DFT results

Calculations on the reaction O-H* + Hf(NMe2)4 → O-Hf(NMe2)3* + HNMe2 (Hf(NMe2)4 = tetrakis(dimethylamido)hafnium) at a full inhibitor layer of benzotriazole (bound by benzotriazole + OH* → C6H4N3* + H2O; 4.2 per nm²), less one molecule per cell, on amorphous HfO2 with 6.7 OH per nm² (1.19 nm² cell, gas at 10 Pa) with transition-state theory on HSE06-D3(BJ)//r²SCAN+rVV10 (remark: not checked against measurements; a lower path may exist; a surface atom is drawn up, over an unknown barrier; an unconfirmed saddle; one patch of a glass that a learned potential made; with estimated vibrations) yield a log10 of the net rate per site in s⁻¹, ignoring competing reactions (150 °C) of -26.7, a log10 of the net rate per site in s⁻¹, ignoring competing reactions (250 °C) of -22.7 and a log10 of the net rate per site in s⁻¹, ignoring competing reactions (350 °C) of -19.9.
With r²SCAN+rVV10, we obtain for the reaction Ru(EtCp)2 → C14H17Ru* + H* (by C-H scission, on the surface's metal atoms; Ru(EtCp)2 = bis(ethylcyclopentadienyl)ruthenium) at a full inhibitor layer of aniline (bound by aniline → C6H6N* + ½ H2; 3.5 per nm²), less one molecule per cell, on W(110) with a (2×1) overlayer of 0.5 ML O in threefold hollow sites (1.70 nm² surface unit cell) a Bader charge of the reacting W atom at the transition state of 0.67 e, a Bader charge of the reacting C atom at the transition state of -0.26 e and a Bader charge of the reacting H atom at the transition state of -0.17 e.
With r²SCAN+rVV10, we obtain for the reaction Ru(EtCp)(NC4H4) → Ru(EtCp)* + NC4H4* (Ru(EtCp)(NC4H4) = (ethylcyclopentadienyl)(pyrrolyl)ruthenium) at a full inhibitor layer of butanethiol (bound by BuSH → C4H9S* + ½ H2; 5.6 per nm²) on clean (100)-oriented TiN surface (1.78 nm² surface unit cell) (remark: not checked against measurements; from a constrained structure, not a true saddle; its electronic state is in doubt; the inhibitors move aside, over an unknown barrier; the reference layer relaxed to a lower form) an activation barrier (from the adsorbed state) of 7.00 eV.
Calculations on MoO2Cl2 adsorbed on a full inhibitor layer of octylphosphonic acid (bound by OctPO3H2 + OH* → PC8H18O3* + H2O; 4.1 per nm²), less one molecule per cell, on amorphous SiO2 with 4.1 OH per nm² (1.45 nm² cell, gas at 10 Pa) with transition-state theory on r²SCAN+rVV10 (remark: not checked against measurements; one patch of a glass that a learned potential made; the reference layer relaxed to a lower form; the slab has a lower form; with estimated vibrations) yield a log10 of the equilibrium fractional coverage by the intact molecule, ignoring reactions (400 °C) of -10.2.